compound; space group; case; functional; remark; mean density of states in a window of roughly ±0.4 eV centred on EF [states/eV per atom]
TiTaNi2Al4; Pmm2; -; DFT-r2SCAN; -; 0.688
WMoCuAl5; P4/mmm; neutral Cu-on-Mo antisite (Cu_Mo), 32-atom cell; DFT-PBE; -; 0.275
zincblende GaBi; -; Ga-site Ge (Ge_Ga), 1 in 16; DFT-PBEsol; -; 0.135
MoReS3Te; P3m1; Te-site Bi (Bi_Te), 1 in 4; PBE+D3(BJ); -; 0.295
TaTi3Si4; Pmmm; Si-site Sn (Sn_Si) (site 2 of 2), 6.25% Sn; optB88-vdW; -; 0.597
LiHg3; P6_3/mmc; under +1.2% of biaxial strain in the (0001) plane; DFT (LDA); -; 0.256
Mo3Ir; Pm-3n; -; rSCAN; -; 1.042
Co3NiSi8; I4/mmm; neutral Co vacancy (site 1 of 2), 24-atom cell; DFT (LDA); -; 0.246
rocksalt VC; -; -; DFT-PBE; -; 0.525
Hf2CO; R-3m; neutral vacant Hf site (Va_Hf), 28-atom cell; DFT-PBEsol; -; 0.248
Hf2ZrTiTe8; P2/m; -; DFT (LDA); doubtful: the average over energy may be far from the value at the Fermi level itself, and can even change the other way; 0.363
MoGeSi; P2_1/m; -; DFT-PBEsol; -; 0.133